At the r2SCAN+D4 level, ScSF (C2/m) shows a volume of 17.6 Å³/atom.

According to r2SCAN+rVV10, BaCaTi2O6 (Amm2) (no spin) has a formation energy of -3.46 eV/atom.